First-principles data

transition-state theory on r2SCAN+rVV10 predicts that the reaction O-H* + MoCl5 → O-MoCl4* + HCl at a full inhibitor layer of 1,3-dimethylimidazol-2-ylidene (bound by IMe + H* → C5H9N2*; 0.7 per nm²) on a-SiO2 with a surface OH coverage of 4.1 per nm² (1.45 nm² slab cell, gas phase at 10 Pa) (remark: not checked against measurements; one patch of a glass that a learned potential made; the slab has a lower form; with estimated vibrations) has a base-10 logarithm of the per-site net rate in s⁻¹ at 250 °C, assuming no competing reactions of -6.1, a base-10 logarithm of the per-site net rate in s⁻¹ at 400 °C, assuming no competing reactions of -1.8 and a base-10 logarithm of the per-site net rate in s⁻¹ at 550 °C, assuming no competing reactions of 0.5.